Simulation summary

Task: estimate the PET-OMat-S (machine-learned potential) result for TiWZn6 [P4/mmm].
Answer: volume 14.7 Å³/atom

Task: estimate the PET-OMat-S (machine-learned potential) result for TaNbC [Cm].
Answer: volume 14.1 Å³/atom

Task: estimate the PBEsol result for MgZn3O4 [I-42m].
Answer: volume 11.8 Å³/atom

Task: estimate the PBEsol result for Mg3VO4 [Pm-3m].
Answer: volume 9.4 Å³/atom

Task: estimate the PET-OMAD-S (machine-learned potential) result for CoV2Se4 [C2/m].
Answer: volume 16.0 Å³/atom

Task: estimate the LDA+SOC result for Al2AsP [P3m1].
Answer: volume 21.1 Å³/atom

Task: estimate the SevenNet-0 (machine-learned potential) result for CSi3 [P3m1] (-0.5% biaxial strain in the (0001) plane).
Answer: volume 14.2 Å³/atom

Task: estimate the GFN1-xTB (tight binding) result for Ge5Sn [I-4m2] (+1.5% uniaxial strain along [001]).
Answer: volume 25.6 Å³/atom

Task: estimate the MACE-MPA-0 (machine-learned potential) result for KLaHf2O6 [Amm2] (at 8 GPa).
Answer: volume 13.4 Å³/atom

Task: estimate the PBEsol result for PtNiGeSi [Pmn21] (+0.75% biaxial strain in the (100) plane).
Answer: volume 14.2 Å³/atom

Task: estimate the PBE result for SiSn [P63mc].
Answer: volume 28.2 Å³/atom

Task: estimate the MACE-MPA-0+D3(BJ) (machine-learned potential) result for Cs2PbSe3 [C2/m].
Answer: volume 40.0 Å³/atom